Calculated properties

compound & space group & case & theory & remark & result \\
\hline
pyrite-type SiN$_{2}$ & - & substitutional Ga on the N site (GaN), 1 in every 32 substituted & BLYP+U & - & net spin moment of the cell 2 μB; largest spin moment on one atom 0.569 μB \\
ordered Mg$_{0.375}$Zn$_{0.625}$O & R3m, No. 160 & neutral Zn vacancy defect (VZn) (site 2 of 5), supercell of 48 atoms & r2SCAN meta-GGA & - & net spin moment of the cell 1.96 μB; largest spin moment on one atom 0.391 μB \\
Sn$_{3}$O$_{4}$ & P2$_{1}$/c, No. 14 & substitutional Fe on the Sn site (FeSn) (3-fold site), 1 in every 12 substituted & rVV10 & - & net spin moment of the cell 4 μB; largest spin moment on one atom 3.171 μB \\
Cs2Li2ZrSe4 & C222 & As substituting for Se, 1 in 16 & r2SCAN meta-GGA & - & net spin moment of the cell 1 μB; largest spin moment on one atom 0.436 μB \\
Rb3AuI2 & I4/mmm & neutral H interstitial, 30-atom cell & DFT (PBEsol) & - & net spin moment of the cell 1 μB; largest spin moment on one atom 0.136 μB \\
zircon-type ZrSiO$_{4}$ & - & substitutional C on the O site (CO), 1 in every 24 substituted & WC & - & net spin moment of the cell 2 μB; largest spin moment on one atom 1.160 μB \\
WMo3Se5Te3 & Pm & neutral W-on-Te antisite (site 3 of 3), 24-atom cell & r2SCAN meta-GGA & - & net spin moment of the cell 2 μB; largest spin moment on one atom 0.995 μB \\
MnCl$_{4}$ & C2/c, No. 15 & neutral Cl self-interstitial ($\mathrm{Cl_{i}}$), supercell of 30 atoms & r2SCAN+rVV10 & - & net spin moment of the cell 19 μB; largest spin moment on one atom 3.635 μB \\
RuY$_{7}$I$_{12}$ & R-3, No. 148 & substitutional Br on the I site (BrI) (site 1 of 2), 1 in every 24 substituted & HSEsol & - & net spin moment of the cell 2 μB; largest spin moment on one atom 0.090 μB \\
Al$_{3}$As$_{2}$Sb & Pm, No. 6 & neutral As vacancy defect (VAs) (site 1 of 4), supercell of 48 atoms & DFT (PBEsol) & doubtful & net spin moment of the cell 0.500 μB; largest spin moment on one atom 0.051 μB \\
Zn$_{5}$PdMg$_{2}$ & I4/mmm, No. 139 & substitutional Mn on the Mg site (MnMg), 1 in every 8 substituted & r2SCAN+rVV10 & doubtful & net spin moment of the cell 3.325 μB \\
BaH$_{5}$O$_{3}$Br & P4/nmm, No. 129 & substitutional Te on the Br site (TeBr), 1 in every 4 substituted & TASK & - & net spin moment of the cell 0.998 μB; largest spin moment on one atom 0.492 μB \\
CoB$_{2}$O$_{4}$ & C2/c, No. 15 & substitutional Ga on the Co site (GaCo), x_Ga = 12.5% & DFT (PBEsol) & not the ground state & net spin moment of the cell 20 μB; largest spin moment on one atom 2.517 μB \\
Ba$_{3}$SiO$_{5}$ & P-43m, No. 215 & substitutional Bi on the Si site (BiSi), 1 in every 4 substituted & r2SCAN+D4 & - & net spin moment of the cell 1 μB; largest spin moment on one atom 0.192 μB \\
Al$_{3}$In$_{2}$ScN$_{6}$ & Cm, No. 8 & substitutional Cd on the Al site (CdAl) (site 2 of 3), 1 in every 9 substituted & SOGGA11 & - & net spin moment of the cell 0.992 μB; largest spin moment on one atom 0.182 μB \\
ZnPbS$_{2}$ & P3m1, No. 156 & neutral Pb vacancy defect (VPb) (4-fold site), supercell of 32 atoms & r2SCAN+rVV10 & doubtful & net spin moment of the cell 0.444 μB; largest spin moment on one atom 0.137 μB \\
NiCs$_{2}$P$_{2}$S$_{6}$ & P2$_{1}$/c, No. 14 & neutral P vacancy defect (VP), supercell of 44 atoms & DFT (PBEsol) & doubtful: two programs disagree under PBEsol & net spin moment of the cell 3 μB \\
ZnPS$_{3}$ & - & neutral P vacancy defect (VP) in a sheet, supercell of 30 atoms & r2SCAN+D3(BJ)-ATM & - & net spin moment of the cell 1 μB; largest spin moment on one atom 0.184 μB \\
NH4At & P-43m & O substituting for N, 1 in 8 & SOGGA & doubtful & net spin moment of the cell 0.405 μB; largest spin moment on one atom 0.025 μB \\
SrBa$_{2}$TeO$_{6}$ & R-3, No. 148 & substitutional Rb on the Sr site (RbSr), 1 in every 4 substituted & MS1 & - & net spin moment of the cell 0.999 μB; largest spin moment on one atom 0.079 μB \\
FeLa$_{2}$LiO$_{6}$ & R-3, No. 148 & substitutional Bi on the Li site (BiLi), 1 in every 4 substituted & vdW-DF & not the ground state & net spin moment of the cell 14 μB; largest spin moment on one atom 3.052 μB \\
HgPbBaO$_{2}$Br$_{2}$ & Cm, No. 8 & substitutional Cu on the Hg site (CuHg), 1 in every 4 substituted & GAM & - & net spin moment of the cell 1.002 μB; largest spin moment on one atom 0.441 μB \\
SrZrGe2O7 & C2 & Cl substituting for O (site 3 of 4), 1 in 21 & HLE17 & - & net spin moment of the cell 1.002 μB; largest spin moment on one atom 0.322 μB \\
Ca$_{3}$Sb$_{2}$S$_{4}$Te$_{2}$ & R-3m, No. 166 & substitutional As on the S site (AsS) (next to 3 Ca and 3 Sb), 1 in every 16 substituted & DFT-LDA & doubtful: the moment doesn't fit the electron count, so bands are partly filled on this k-mesh & net spin moment of the cell 0.867 μB; largest spin moment on one atom 0.106 μB \\
TiGaF6 & R-3 & neutral Ga vacancy, 32-atom cell & r2SCAN meta-GGA & - & net spin moment of the cell 0.999 μB; largest spin moment on one atom 0.701 μB \\
In4Ga3N7 & I-4m2 & C substituting for N (site 1 of 4), 7.14% C & HSE06 hybrid DFT & doubtful & net spin moment of the cell 0.333 μB; largest spin moment on one atom 0.074 μB \\
pseudowollastonite-type SrSiO$_{3}$ & - & substitutional Br on the O site (BrO) (site 4 of 5), 1 in every 18 substituted & WC & - & net spin moment of the cell 1 μB; largest spin moment on one atom 0.469 μB \\
Ni$_{2}$Fe$_{2}$Mn & R-3m, No. 166 & substitutional Ru on the Fe site (RuFe), 1 in every 14 substituted & AM05 & doubtful & net spin moment of the cell 64.76 μB \\
NiRb$_{2}$As$_{2}$ & Cmcm, No. 63 & neutral antisite Ni on the As sublattice (NiAs), supercell of 30 atoms & r2SCAN+rVV10 & - & net spin moment of the cell 1 μB; largest spin moment on one atom 0.702 μB \\
Sn$_{3}$TiS$_{6}$Se$_{2}$ & P3m1, No. 156 & substitutional Sb on the Sn site (SbSn) (site 3 of 3), 1 in every 12 substituted & DFT-LDA & doubtful: the moment doesn't fit the electron count, so bands are partly filled on this k-mesh & net spin moment of the cell 0.744 μB; largest spin moment on one atom 0.092 μB \\
HgCdMg$_{2}$Se$_{4}$ & P1, No. 1 & substitutional Sb on the Hg site (SbHg), 1 in every 4 substituted & DFT (PBEsol) & doubtful: the moment doesn't fit the electron count, so bands are partly filled on this k-mesh & net spin moment of the cell 0.837 μB; largest spin moment on one atom 0.273 μB \\
InBi$_{3}$Se$_{6}$ & Cm, No. 8 & substitutional Ge on the Bi site (GeBi) (site 1 of 3), 1 in every 9 substituted & r2SCAN+D3(BJ) & doubtful: the moment doesn't fit the electron count, so bands are partly filled on this k-mesh & net spin moment of the cell 0.556 μB; largest spin moment on one atom 0.099 μB \\